r2SCAN predicts that Si on Ga's site next to a vacancy of Ga in InGaZnO4 (P2/m) (with its cations ordered, net spin 1 μB at charge +1 and 0 μB at charge 0) (remark: one charge is never the lowest (negative U); the spin is unsure; such barriers missed their lab check, and real ones can be far lower) has a classical e⁻ capture barrier (CCD curve crossing, q_initial = +1) of 0.00 eV, a Marcus activation energy for electron capture by the defect in charge state +1 of 0.01 eV, a height of the crossing point above the initial-state minimum in the configuration coordinate diagram, hole capture at q = 0 of 0.02 eV and a nonradiative hole capture barrier in the Marcus approximation, charge state 0 before capture of 0.05 eV.
ωB97M-V/SMD//B3LYP-D4 with no outer waters and a literature proton hydration energy predicts that the aqueous equilibrium [Hg(C2H3N3)(H2O)5]²⁺ ⇌ [Hg(C2H3N3)(OH)(H2O)]⁺ + 3 H2O + H⁺ (ligand, in any protonation state: 1,2,4-triazole) (remark: this method missed its lab check; the method's mean absolute error on like measurements is 4.1 log units) has a dissociation constant (pKa, 25 °C) of -5.5 and a standard Gibbs free energy change for the reaction at 25 °C of -31.4 kJ mol⁻¹.
r2SCAN predicts that cuprous iodide (CuI) (F4̄3m, No. 216) (under uniaxial tension along [100], all other stress components relaxed) has an initial modulus of elasticity of 25.8 GPa.
RPBE on r2SCAN geometries gives an extra B atom in amorphous Ta50N32O18 (relaxed from the largest voids, mean over sites) (remark: not checked against measurements; a learned potential made the glass; the glass settled further at some sites) a heat of solution relative to bulk B of 0.35 eV.
r2SCAN with a full core hole predicts that an O atom (neighbours Zn at 2.05 Å (which has 4 O), In at 2.05 Å (5 O), Zn at 2.07 Å (4 O), In at 2.28 Å (5 O); 2.5 Å from the defect) at an O vacancy (charge +2; the missing O was bonded to 1 In and 3 Zn; nearest metals Zn at 2.0 Å, Zn at 2.0 Å, Zn at 2.3 Å, In at 2.7 Å and In at 3.3 Å) in amorphous indium-zinc oxide (2:1 In:Zn) (1 eV smearing, energy calibration from the experimental ZnO peak position) (remark: such values missed their lab check; a learned potential made the glass) has an E_onset (O K-edge, σ = 0.25 Mb) of 531.19 eV, an E_centroid (O K-edge XAS, 528–548 eV) of 538.20 eV, an O K-edge XAS peak position (1st of 3 peaks) of 534.1 eV, an O K-edge absorption peak energy (2nd of 3 peaks) of 535.8 eV and a photon energy at the 3rd of 3 O K-edge absorption maxima of 544.3 eV.
r2SCAN gives a single interstitial Zr atom in a-Ni₅₅W₄₅ (optimized from starting points in the largest free-volume pockets, avg. over sites) (remark: this method missed its lab check; a learned potential made the glass; other atoms move most in some hops; single hops understate the barrier to diffusion) a minimum migration energy for one hop of 2.75 eV.
HSE06 on r2SCAN geometries gives an extra Y atom in porous OSG (SiCOH) with CH3:Si = 2:3 (charge state +2, E_F at midgap, averaged over the lowest-energy site of each cell) (remark: not checked against measurements; the glass is a bond-switching model) a solution energy relative to a free Y atom of -3.48 eV.
r2SCAN+rVV10 predicts that polar o-HfO₂ (Pca21) with 12.5% La on the cation sublattice, 3.12% compensating vacancies on the O sublattice and sequential dopant filling of neighboring cation planes normal to the a axis (fully relaxed Hf₂₈La₄O₆₂ supercell) (remark: not checked against measurements) has a calculated band gap (counting any defect levels) of 4.19 eV.
optB88-vdW on rev-vdW-DF2 geometries predicts that an ordered monolayer of the carboxylic acid C5H10O2 (R-COOH → RCOO* + ½ H2, R = butyl) on pristine (110) face of NiAl (molecular coverage 3.46 nm⁻², 2 per periodic cell) (remark: not checked against measurements) has an energy of reaction per attached molecule starting from the unfunctionalised substrate and the gas (negative if downhill) of -2.02 eV.
PBEsol on r2SCAN geometries predicts that one impact of a neutral 25 eV Ne atom on p(2×2)-reconstructed clean Si(100) with buckled dimers (θ_i = 0° from the normal, aim point 0.1 Å off the topmost Si, impact parameter b = 0.10 Å (top Si) and 1.82 Å (Si, 1.4 Å deep), T_slab = 0 K) (remark: not checked against measurements; the slab is thin for this impact; not converged with the k-mesh; one trajectory, not a mean) has an energy of the relaxed post-impact slab and all outgoing species at rest, relative to the initial slab plus the isolated projectile of 4.45 eV.
r2SCAN gives the Co-O pair (Co on Cu's site and interstitial O) in Cu (Fm-3m) (108-site supercell, 3.14 Å apart, sharing 3 host neighbours, O beside 6 Cu) (remark: a lower filling of the d orbitals may be missing) a magnetic moment on the Co atom of 1.88 Bohr magnetons and a magnetic moment on the O atom of 0.00 Bohr magnetons.
r2SCAN on HSE06 geometries gives the Fe_Ga–C_O complex in beta-gallia (charge +1, spin 2, on the Ga site with 6 O at a mean 2.00 Å and the O site with 3 Ga at a mean 1.87 Å, about Cs symmetry, nucleus: Ga with 6 O at 1.93 to 2.08 Å, 3.08 Å from the atom with the most spin, mean of 2 alike) (remark: may be spin-contaminated) a ⁶⁹Ga nuclear quadrupole coupling eQV_zz/h of 11.5 MHz and an atomic spin population (Voronoi partitioning) of 0.004 electrons.
TASK predicts that the N-decorated V_O near the interface between the (001) face of monoclinic HfO₂ and amorphous SiO₂ (within monoclinic HfO₂, 1.5 Å away from interface no. 1) (remark: one site in one model; one charge is only metastable; the defect moves or rebonds away from this site; includes a wider rearrangement of the stack; the same calculation in HSE06 missed its lab check) has a CTL (+4/+3) relative to the m-HfO₂ VBM of -0.57 eV.
r2SCAN-D4/SMD//B3LYP-D4 gives the oxidation of the Ge–Si bond in Ge(SiH₃)(OH)₂-SiH₃ (a cluster model of SiGe) by aqueous H₂O₂ in the presence of HCl (3 further explicit waters, etchant at 1 mol/L, its parts already together, a second alternative to the lowest path found, multistep oxidation) (remark: this method missed its lab check; ωB97M-V's barriers for Ge and SiGe are far above those from measured etch rates) a Gibbs free energy barrier at 25 °C (largest rise from the reactants or any preceding minimum) of 78.2 kJ mol⁻¹.
HSE06 gives the C_Si defect near the polar-face SiO₂/4H-SiC interface (d = 1.4 Å into 4H-SiC, interface 2: SiO₂/C-face 4H-SiC(0001̄)) (remark: one site in one model; shallow levels aren't counted; includes a wider rearrangement of the stack) a stable charge state at the VBM of 4H-SiC of 2 e and a stable defect charge in the n-type limit (E_F = E_CBM) of 4H-SiC of 0.00 e.
r2SCAN with HSE06 band edges gives a Pd_In center in ordered In₀.₁₂₅Al₀.₈₇₅N (Cm, No. 8) (alloy with an ordered atomic arrangement) an E_ZPL (hole capture, initial charge -1) of 2.80 eV, a relaxation energy for hole capture in charge state -1 of 0.54 eV, a ⟨ħω⟩ (h⁺ capture, initial q = -1) of 78 meV, a Huang–Rhys factor (lower bound) for hole capture in the -1 charge state of 6.9, a classical barrier ΔE_b for non-radiative hole capture in the -1 charge state of 2.39 eV and an emission linewidth at 300 K for hole capture by the -1 charge state of 0.51 eV.
HISS gives S on O's site next to interstitial H in α-quartz SiO2 (P3221) (net spin 0 μB at charge +1 and 1 μB at charge 0, in a metastable form at charge 0) (remark: one charge is never the lowest (negative U); this method missed its lab check) a (+/0) defect level above the top of the valence band of 6.59 eV and a (+/0) defect level below the bottom of the conduction band of 2.38 eV.
r2SCAN on HSE06 geometries predicts that the P_N–Cd_Ga complex in α-gallium mononitride (charge 0, spin 1/2, about Cs symmetry, nucleus: Ga with 3 N at 1.92 to 1.93 Å and 1 P at 2.23 Å, 2.23 Å from the atom with the most spin) has a ⁶⁹Ga nuclear quadrupole coupling eQV_zz/h of 12.1 MHz and an atomic spin population (Voronoi partitioning) of 0.004 electrons.
rev-vdW-DF2 gives the reaction Si2H6* + Br* → SiH3SiH2* + HBr* on Mo(321) precovered with 6.3 Br per nm² (1.11 nm² cell) (remark: not checked against measurements; an adsorbed state may be short-lived; it may split as it lands; the layer rearranges into a higher form than its reference, and a lower one may exist) a ΔE of reaction with adsorbates at infinite separation of 0.84 eV.
r2SCAN predicts that In-site As in the core of the 30° In-core Shockley partial in indium monophosphide (InP) (F4̄3m, No. 216) (Burgers vector 1/6⟨112⟩, line along ⟨110⟩, glide plane (111), core structure: glide set, with its core atoms paired along the line, one defect per 16.7 Å of line) (remark: this method missed its lab check in Si) has a binding energy to the dislocation in charge state 0 (positive = attractive) of 1.11 eV.
RPBE//rev-vdW-DF2 gives the HCO* → CO* + H* step on the (101) face of Al/Cu-terminated θ-CuAl₂ (remark: the surface itself rearranges) an activation energy (E_a) relative to the adsorbed reactant state of 0.62 eV.
r2SCAN+rVV10 predicts that polar o-HfO₂ with 6.25% of the cations replaced by Lu and 1.56% of the O sites left vacant as compensation ((111) film, biaxial strain ε = +2%, one quasi-random cation arrangement in a Hf₃₀Lu₂O₆₃ cell) has a density ρ of 10.203 g/cm³ and an effective polar phonon wavenumber of 280 cm⁻¹.
r2SCAN predicts that a Ga atom (bonded to 6 O; 3.53 Å from the defect) at an O vacancy (charge 0; the missing O was bonded to 3 Ga and 1 Zn; nearest metals Ga at 1.6 Å, Ga at 1.8 Å, Ga at 2.1 Å, Zn at 2.7 Å and Ga at 3.5 Å) in amorphous gallium-zinc oxide (5:1 Ga:Zn) (remark: not checked against measurements; a learned potential made the glass; with the core hole its sign may differ) has a Ga 1s binding energy shift in the initial-state approximation, relative to the Ga mean in the pristine film of -0.38 eV and an initial-state Ga 1s core-level binding energy shift relative to the same atom in the defect-free structure of -0.17 eV.
r2SCAN molecular dynamics gives one impact of a neutral 15 eV Ar atom on isolated h-BN monolayer (incident along the normal, aimed at a point 0.1 Å from the middle of the widest gap between the top atoms, on a line that passes 1.35 Å from N at the top and 1.38 Å from B at the top, slab at 0 K) (remark: not checked against measurements; one trajectory, not a mean) a final count N_broken of broken slab bonds of 0.00.